crystal  space group  case  theory  surface energy per unit area [J m-2]
NiPtS2(010) surface  Pmna, No. 53  spin polarisation off  DFT-r2SCAN  0.87